DFT results

At the r2SCAN+rVV10 level, a Br atom (in Br2Si; bonded to Si, and to Ru of the surface) of reacted SiBr4 (split into Br2Si (on O and Ru) and 2 × Br (on Ru)) on Ru(0001)-(2×2) with 0.25 ML of O in hcp sites (coverage 0.99 per nm²) (remark: other products may be lower) shows a bonded Br–Si distance of 2.39 Å, a Br–Ru bond length to the surface of 2.58 Å and a height relative to the topmost heavy atom of the surface before adsorption of 1.4 Å.